Simulation summary

zinc monoxide, vacancy-S pair (Va_{Zn}–S_{O}), charge -1, spin 1/2, about Cs symmetry, nucleus: Zn with 4 O at 1.90 to 2.03 Å, 4.14 Å from the atom with the most spin, mean of 2 alike
functional: HSE06
remark: this charge is never the stable one; the isotropic part lacks core polarization
principal ⁶⁷Zn hyperfine value (smallest in size): -3.28 MHz
principal ⁶⁷Zn hyperfine value (middle in size): -3.89 MHz
principal ⁶⁷Zn hyperfine value (largest in size): -4.55 MHz